Computed values

When P_S in NaSmS2 in R-3m, rhombohedral is calculated with the study of a defect (r²SCAN+rVV10, against HSE06's band edges), the mid-gap defect formation energy in the most favourable chemical-potential limit is 1.33 eV.
We ran the study of a defect (r²SCAN+rVV10, against HSE06's band edges, with one trapped carrier's self-interaction removed) on Te_I in Ge3I4Br2 in Fdd2, orthorhombic and found that its mid-gap defect formation energy in the most favourable chemical-potential limit is -0.35 eV.
When v_N in Zn3In3Al4SnSbN12 in P1, triclinic is calculated with the study of a defect (r²SCAN, against HSE06's band edges), the mid-gap defect formation energy in the most favourable chemical-potential limit is 1.24 eV.
We ran the study of a defect (r²SCAN, against HSE06's band edges) on Au_i in GaAl(BO3)2 in R-3, rhombohedral and found that its mid-gap defect formation energy in the most favourable chemical-potential limit is 9.25 eV and its Au_i formation energy (EF at midgap, elemental Au reference) is 9.25 eV.